Simulation summary

α-Al2O3 (space group R-3c), Sn on Al's site, charge 0, spin 1/2, about C3 symmetry, nucleus: Al with 6 O at 1.82 to 1.99 Å, 3.19 Å from the atom with the most spin, mean of 3 alike by HSE06 hybrid DFT (remark: this charge is never the stable one) => ²⁷Al quadrupolar coupling constant -3.58 MHz, EFG asymmetry parameter η 0.89, atomic spin population (Voronoi partitioning) 0.000 electrons